Ti (titanium) [P63/mmc], freestanding nanowire (growth direction [0001], diameter 1.07 nm), 24 atoms per repeat, 300 K, current along the wire by PBEsol on rescaled r2SCAN geometries (remark: not checked against measurements; functionals differ widely on its moments) -> Sharvin conductance 7.75 G₀, ballistic conductance per unit cross-sectional area 0.686 ×10¹⁵ S/m², specific ballistic conductance (G/A) divided by its bulk value 0.928, CRTA conductivity divided by the bulk value at identical τ 0.839
otherwise H-covered Ge(110), those unreacted Ge-H bonds that were held in place (8 per cell) around the step H2S(g) → SH* + H* (at two bonded surface atoms (bare Ge and bare Ge)), 1.4 nm² cell by finite-field PBEsol (remark: not checked against measurements; each bond is taken as a local mode) -> total stretching-mode intensity IIR before the reaction step (surface-normal field) 116 km/mol
(100)-oriented Si0.5Ge0.5 (2×1 surface reconstruction, termination of 1 Cl/dimer atom), one impact of a neutral 25 eV Kr atom, incident along the normal, aimed at a point 0.1 Å from the highest Si atom, on a line that passes 0.64 Å from Cl 1.9 Å above the top and 0.10 Å from Si at the top, slab at 0 K by r2SCAN molecular dynamics (remark: not checked against measurements; one trajectory, not a mean) -> number of the slab's original bonds that stay broken between surviving atoms after relaxing 2, count of newly formed bonds among the remaining slab atoms after relaxation 2
the aqueous cleavage of the Si-O bond of Si(OH)3-OH by acid hydrolysis with H3O⁺, 6 further explicit waters, etchant at 1 mol/L, associative path by ωB97M-V/C-PCM//B3LYP-D4 (remark: this method missed its lab check; probably too high, as the hydronium must stay beside the bond) -> reactant-complex free energy at 25 °C, referenced to the free reactants 17.3 kJ mol⁻¹, Gibbs free energy of the first intermediate (adduct) relative to the separated reactants at 25 °C 62.9 kJ mol⁻¹, relative free energy at 25 °C of the adduct formed as the second intermediate, with the sum of the isolated reactants set to zero 62.5 kJ mol⁻¹, relative Gibbs energy of TS3 (Si-O scission, 25 °C, separated reactants = 0) 60.7 kJ mol⁻¹, Gibbs free energy of the product complex relative to the separated reactants at 25 °C 21.0 kJ mol⁻¹
amorphous oxide of In and Ga in the atomic ratio 1:2, O atom (bonded to 2 In and 2 Ga; 2.74 Å from the defect) at an O vacancy with one H 3.4 Å away (charge +1; as H on metal; the missing O was bonded to 1 In and 3 Ga; the metals nearest to the vacant site are Ga at 1.8 Å, Ga at 2.0 Å, Ga at 2.2 Å, In at 2.7 Å and Ga at 3.3 Å) by HSE06 on r2SCAN geometries (remark: such values missed their lab check; a learned potential made the glass) -> ¹⁷O NMR quadrupolar coupling parameter C_Q -2.16 MHz
clean monoclinic ZrO2(001) surface, etch step *OH + *OH → *O + H2O(g) (H2O forming from OH and a neighbouring OH; once the site has reacted with 2 HCl), 1.07 nm² cell by r2SCAN+rVV10 (remark: the surface is metastable, as it has a lower form; charges from the smooth valence density) -> Bader charge on the reacting H in the TS 0.66 e
the reaction CH3N(CH3)CHCH* → N(CH3)2* + C2H2* on Al-terminated NiAl(100) by optB88-vdW//rev-vdW-DF2 (remark: not checked against measurements) -> reaction energy with each species adsorbed separately -0.54 eV
(2×1)-reconstructed silicon (100) surface with one hydrogen atom bonded to each dimer atom, one impact of a neutral 50 eV Ar atom, incident at 55° from the normal, on a line that passes 1.74 Å from H 1.4 Å above the top and 0.54 Å from H 1.4 Å above the top, slab at 0 K, depths below the host's highest atom, negative above it by r2SCAN molecular dynamics (remark: one trajectory, not a mean) -> projectile depth d(t = 26.1 fs) -2.02 Å, projectile depth d(t = 30.4 fs) -1.68 Å, projectile depth d(t = 38.3 fs) -1.16 Å, projectile depth d(t = 55.4 fs) -0.69 Å, projectile depth d(t = 87.4 fs) -0.40 Å, projectile depth d(t = 134.7 fs) -1.99 Å
bilayer of GaSe-type In2SeTe (Se-In-In-Te from the bottom) in AbbA CaaC stacking, sites lettered from the bottom, anions in capitals by rev-vdW-DF2 (remark: not checked against measurements) -> potential step ΔV (upper minus lower vacuum) 519.6 mV, ω_shear (rigid layers) 11.8 1/cm, out-of-plane rigid-layer mode frequency 21.3 1/cm
EtOH adsorbed on bare Au(111), coverage 0.86 per nm², intact by vdW-DF2 (remark: the same calculation in r2SCAN+rVV10 missed its lab check; the real surface's reconstruction is left out) -> electronic adsorption energy ΔE_ads, exothermic negative -0.39 eV
CaMgSi2O6 in the amorphous state, reaction Ca-O + NH3 → Ca-NH2 + H-O of one molecule with one Ca-O bond, at one 2.41 Å bond picked as typical, with the attacked Ca bonded to 7 O, and the leaving O to 1 Si and 3 Ca at angles of 98°, 101° and 161° to the bond, before the molecule comes by r2SCAN+rVV10 (remark: a learned potential made the glass) -> Bader charge on the attacked Ca atom 1.62 e, Bader effective charge of the departing O atom -1.60 e
4H-silicon carbide [P63mc], complex formed by substitutional vanadium on the Si site and substitutional S on the C site, 4H polytype, charge +1, spin 1, on the quasi-cubic site of C and the quasi-cubic site of Si, about C3v symmetry, nucleus: Si with 4 C at 1.84 to 1.90 Å, 3.16 Å from the atom with the most spin, mean of 6 alike by HSE06 -> atomic spin population (Voronoi partitioning) 0.005 electrons, Ns↑ − Ns↓ in the atom's PAW sphere 0.001 electrons, integrated p spin density inside the atomic PAW sphere 0.002 electrons
amorphous InGaZnO4 with an areal OH density of 6.9 groups/nm², reaction O-Hf(C5H5)(NMe2)2* + H2O → O-Hf(C5H5)(NMe2)(OH)* + HNMe2 (co-reactant's ligand exchange; following O-H* + HfCp(NMe2)3 → O-Hf(C5H5)(NMe2)2* + HNMe2; the grafted Hf is bonded to two O of the surface), 1.16 nm² cell by transition-state theory on HSE06-D3(BJ)//r2SCAN+rVV10 (remark: r2SCAN+rVV10 missed its lab check on barriers; a higher saddle may lie on the way; a lower path may exist; one patch of a glass that a learned potential made; the products lie above the transition state; the saddle may be that of another motion) -> log10 of the reaction rate per free site in s⁻¹ from the gas at 1 Torr and 200 °C 4.3, log10 of the reaction rate per free site in s⁻¹ from the gas at 1 Torr and 300 °C 4.1, log10 of the reaction rate per free site in s⁻¹ from the gas at 1 Torr and 400 °C 4.0, base-10 logarithm of the rate constant (s⁻¹) at 100 °C, with the adsorbed state as the initial state 4.1, base-10 logarithm of the rate constant (s⁻¹) at 200 °C, with the adsorbed state as the initial state 6.2, base-10 logarithm of the rate constant (s⁻¹) at 300 °C, with the adsorbed state as the initial state 7.6
amorphous oxide of In and Zn in the atomic ratio 1:2, Zn atom (bonded to 4 O; 3.93 Å from the defect) at an O vacancy holding one H (charge +1; as H on metal; the missing O was bonded to 2 In and 2 Zn; nearest metals Zn at 2.0 Å, In at 2.1 Å, Zn at 2.1 Å, In at 2.5 Å and Zn at 2.9 Å) by HSE06 on r2SCAN geometries (remark: such values missed their lab check; a learned potential made the glass) -> QCC C_Q for Zn-67 31.5 MHz
gas-phase dissociation CoFCl(tmeda)⁺ → CoCl(tmeda)⁺ + F, tmeda: tetramethylethylenediamine by ωB97M-V//ωB97X-D3(BJ) (remark: not checked against measurements) -> energy of dissociation at 0 K 2.94 eV
the gas-phase protolysis Al(CH3)3 + PH3 → Al(CH3)2(PH2) + CH4 by PW6B95-D3(BJ)//ωB97X-D3(BJ) -> ΔH of reaction at 298 K -54.0 kJ mol⁻¹
N on O's site near the interface of amorphous HfO2 on amorphous In3GaZn2O8, 2.6 Å into the amorphous In3GaZn2O8 from interface 1 by TASK (remark: one site in one model; a metastable level in HSE06; the glass itself may hold the carrier; includes a wider rearrangement of the stack; its depth differs with its charge; the same calculation in HSE06 missed its lab check) -> ε(+4/+3) − E_VBM, a-In3GaZn2O8 1.12 eV, ε(+3/+2) − E_VBM, a-In3GaZn2O8 1.14 eV
C-type yttrium oxide, substitutional Co on the Y site, in its lowest form at each charge by HSE06 (remark: not checked against measurements) -> Ω_rel at q = 0 -12.3 Å3
amorphous Ga-Zn oxide (Ga:Zn = 2:1), O atom (bonded to 3 Ga at 1.83 to 1.89 Å), defect-free, quenched sample 6 by r2SCAN with semicore states (remark: such values missed their lab check; a learned potential made the glass) -> ¹⁷O NMR quadrupolar coupling parameter C_Q 4.75 MHz
MFM capacitor at V = 0 (film: Pca21 Hf0.5Zr0.5O2 (001), both electrodes: Mo (110)), 8 cation planes thick, ordered alloy, bcc Mo strained to fit the film, abrupt single-domain model, polarization counted from cubic fluorite, with Ru in place of the metal of the electrode's first plane at its top interface, polarized away from the top interface by RPBE on r2SCAN+rVV10 geometries (remark: not checked against measurements) -> shift of the top interface's electron barrier from the unmodified interface's 0.28 eV
bulk solid phase of LaCl3 [P63/m], etch reaction LaCl3(s) + 3 HCOOH(g) → La(HCOO)3(g) + 3 HCl(g) by rev-vdW-DF2//r2SCAN+rVV10 (remark: only r2SCAN+rVV10 has a lab check's verdict) -> overall energy of reaction per atom etched 2.80 eV
amorphous oxide of Ga and Zn in the atomic ratio 5:1, O atom (bonded to 3 Ga at 1.89 to 1.92 Å) (the higher in coupling of 2 such), defect-free, quenched sample 5 by r2SCAN with semicore states (remark: such values missed their lab check; a learned potential made the glass) -> ¹⁷O NMR quadrupolar coupling parameter C_Q 6.21 MHz
initially bare diamond(100), with symmetric dimers (2×1), after adsorbing 1.0 HCl per nm², 1.01 nm² cell by HSE06//r2SCAN+rVV10 (remark: r2SCAN+rVV10 missed its lab check on level shifts; r2SCAN+rVV10's magnetism here may be an artefact) -> change in the vacuum level from the unmodified surface, with potentials aligned deep in the slab -0.09 eV
alpha-Al2O3 [R-3c], Sc on Al's site, charge +1, spin 1/2, about C1 symmetry, nucleus: Al with 6 O at 1.84 to 1.97 Å, 1.92 Å from the atom with the most spin by DD-PBE0 on HSE06 geometries (remark: the sign means little, as η is near 1) -> ²⁷Al CQ 2.93 MHz